When the (11-20) surface of Al2NP (space group #156) (film thickness 6.9 Å) is calculated with DFT (PBE) (remark: doubtful: it includes the strain energy of another functional's geometry), the surface energy is 0.35 J/m2.